Simulation summary

[SG4] Hf1 S2 (Fd-3m, No. 227): compression modulus = 45 GPa; vs expt.: Hf1 S2 (P-3m1): bulk modulus 31.9 GPa